Calculated properties

According to r²SCAN+D4, BiSeI [P2_1/m] has a median energy of optical excitations of 3.920 eV.
According to DFT-r2SCAN, AgMn2Hf3 [P4/mmm] (remark: doubtful: two programs disagree under PBEsol) has an extinction coefficient κ (λ = 193 nm) of 2.606.
At the DFT-r2SCAN level, Ta2N [P-31m] (-0.75% biaxial strain in the (0001) plane) shows a density of states N(E) averaged over approximately EF ± 0.2 eV of 0.325 states/eV per atom, an elastic strain energy of 2.417 meV/atom and an average in-plane stress (σxx + σyy)/2 (tensile > 0) of -3.677 GPa.
According to DFT-r2SCAN, Al2Co3Mo3 [R32] has an a-axis length of 6.957 angstrom, a c of 7.577 angstrom, a crystal density of 8.135 g/cm3 and an average nearest-neighbour interatomic distance of 2.428 angstrom.
According to DFT-HSE06, Cu3Co2Hf3 [P-62m] has a computed VBM–CBM gap of 0.00 eV.
According to DFT-r2SCAN, Ga4NP2As [Pm] has a formation energy per atom of -0.37 eV/atom.
At the DFT (LDA) level, Zn3Sn3Se4Te2 [P3m1] shows a mean atomic volume of 30.0 Å³ per atom.
According to MACE-MPA-0 (machine-learned potential), Zn2Pb2SSe3 [R3m] has a mean atomic volume of 29.3 Å³ per atom.
At the DFT-HSE06 level, Be4CsAs3 [P4/mmm] (-1.5% uniaxial strain along [001]) shows a mean atomic volume of 18.5 Å³ per atom.
At the DFT-r2SCAN level, GaB4As3PSb [P1] (+2% biaxial strain in the (100) plane, other dimensions held) shows a direction-averaged hole mass mh (harmonic mean) of 0.220 m_0, an elastic strain energy of 11.44 meV/atom and an average in-plane stress (σxx + σyy)/2 (tensile > 0) of 5.670 GPa.
According to DFT-PBEsol, Co6TaTi [Fm-3m] has a mean atomic volume of 11.3 Å³ per atom.
At the DFT-r2SCAN level, ZnTa2 [Fmmm] (+1% uniaxial strain along [010]) shows a largest Ta–ligand distance in the first coordination shell of 3.537 angstrom and an average lateral strain of -0.299 %.